orthorhombic AlSc2YN4 [Cmmm], P incorporated on the N sublattice (next to 1 Al, 4 Sc and 1 Y), 1 in 16 | LDA | calculated E_LUMO − E_HOMO 0.000 eV
hexagonal MoTaN2 [P-6m2], (11-20) slab, 5.7 Å film | r²SCAN+SOC | calculated band gap Eg 0.00 eV